Calculations on cubic CoFeTaTi [F4̄3m, #216] (biaxial ε∥ = -2%, (001) plane) with EAM (force field) yield a strain energy of 1.769 meV atom⁻¹ and a half-trace of the in-plane stress tensor (compression negative) of -0.848 GPa.
Calculations on tetragonal Cu₄Sc₃ [I4/mmm, #139] (biaxial ε∥ = -1.6%, (001) plane) with SevenNet-0 (machine-learned potential) yield a strain energy of 2.005 meV atom⁻¹ and a half-trace of the in-plane stress tensor (compression negative) of -1.272 GPa.
With rev-vdW-DF2, we obtain for trigonal HfTe₆Ti₂ [P3̄1m, #162] (biaxial ε∥ = -1.2%, (0001) plane) a strain energy of 2.347 meV atom⁻¹ and a half-trace of the in-plane stress tensor (compression negative) of -1.060 GPa.
Calculations on rutile O₂V [P4₂/mnm, #136] (uniaxial [110] strain of +0.75%) with MACE-MPA-0 (machine-learned potential) yield a strain energy of 0.489 meV atom⁻¹ and a stress along the uniaxial loading direction (positive for tension) of 2.038 GPa.
With PET-OMAD-S (machine-learned potential), we obtain for tetragonal Cu₃SbSe₄ [I4̄2m, #121] (biaxial ε∥ = -0.75%, (110) plane) a strain energy of 0.678 meV atom⁻¹ and a half-trace of the in-plane stress tensor (compression negative) of -0.660 GPa.
With r2SCAN+D3(BJ), we obtain for Ca2Ir4InGe3 [P-4m2] (-3.6% uniaxial strain along [001], other dimensions held) a strain energy of 16.42 meV atom⁻¹ and a stress along the uniaxial loading direction (positive for tension) of -8.396 GPa.
With rev-vdW-DF2, we obtain for triclinic ClISc [P1, #1] (biaxial ε∥ = +1.5%, (001) plane) a strain energy of 2.234 meV atom⁻¹ and a half-trace of the in-plane stress tensor (compression negative) of 0.851 GPa.
Calculations on tetragonal CsH₄PtRb [I4̄m2, #119] (ε = +2% along [100], all other strain components zero) with PBEsol yield a strain energy of 0.480 meV atom⁻¹ and a stress along the uniaxial loading direction (positive for tension) of 0.349 GPa.
With r²SCAN, we obtain for CuInSi2O6 [R3] (+0.5% biaxial strain in the (0001) plane) a strain energy of 0.623 meV atom⁻¹ and a half-trace of the in-plane stress tensor (compression negative) of 2.402 GPa.
With r²SCAN, we obtain for trigonal Cd₂S₂TeZn [P3m1, #156] (uniaxial [11̄00] strain of +1.5%) a strain energy of 0.809 meV atom⁻¹ and a stress along the uniaxial loading direction (positive for tension) of 0.722 GPa.
Calculations on orthorhombic CH₄N₂Se [Pmc2₁, #26] (+3.6% shear, axes [100] and [001]) with PET-OMat-S+D3(BJ) (machine-learned potential) yield a strain energy of 0.117 meV atom⁻¹ and a shearing stress of -0.033 GPa.
With PET-MAD-S 1.6 (machine-learned potential), we obtain for orthorhombic ordered Mg₀.₂₅Zn₀.₇₅O [Pmc2₁, #26] (+1.5% shear, axes [010] and [001]) a strain energy of 0.311 meV atom⁻¹ and a shearing stress of 0.587 GPa.
Calculations on monoclinic Pt₅Rh₂ [C2/m, #12] (uniaxial [100] strain of +2%) with PET-OMAD-S (machine-learned potential) yield a strain energy of 3.729 meV atom⁻¹ and a stress along the uniaxial loading direction (positive for tension) of 3.994 GPa.
Calculations on monoclinic C₈Cr₃Hf₂Ta₃ [P2/m, #10] (ε = +4.5% along [001], all other strain components zero) with PET-OMat-S (machine-learned potential) yield a strain energy of 26.41 meV atom⁻¹ and a stress along the uniaxial loading direction (positive for tension) of 17.30 GPa.
With PET-OMat-S (machine-learned potential), we obtain for FeAuSb4 [P2/m] (+3% biaxial strain in the (001) plane) a strain energy of 14.91 meV atom⁻¹ and a half-trace of the in-plane stress tensor (compression negative) of 3.273 GPa.
Calculations on tetragonal ordered Rb₀.₅K₀.₅Br₀.₅I₀.₅ [P4/mmm, #123] (biaxial ε∥ = -1.6%, (110) plane) with PBEsol yield a strain energy of 2.544 meV atom⁻¹ and a half-trace of the in-plane stress tensor (compression negative) of -0.606 GPa.